crystal, symmetry, method, result
SnNbS2, "P-6m2, hexagonal", r2SCAN meta-GGA, electric field gradient V_zz at S -0.32 ×10²¹ V/m²; quadrupole asymmetry parameter for sulfur 0.00; absolute value of the nuclear quadrupole coupling constant of sulfur 0.532 MHz; highest nuclear quadrupole resonance frequency of sulfur 0.266 MHz
Na3AlH6, Fm-3m, r2SCAN meta-GGA, electric field gradient V_zz at Al 0.00 ×10²¹ V/m²; electric field gradient V_zz at H 0.78 ×10²¹ V/m²; quadrupole asymmetry parameter for hydrogen 0.00; absolute value of the nuclear quadrupole coupling constant of hydrogen 0.054 MHz; highest nuclear quadrupole resonance frequency of hydrogen 0.040 MHz